{"formula": "YCu2Ge2", "sg": "P4/nmm", "xc": "r²SCAN", "ε′(633 nm)": 1.2, "imaginary relative permittivity (2nk) at 633 nm": 19}
{"formula": "Au2GeBi", "sg": "R3m", "xc": "r²SCAN", "ε′(633 nm)": -21, "imaginary relative permittivity (2nk) at 633 nm": 27}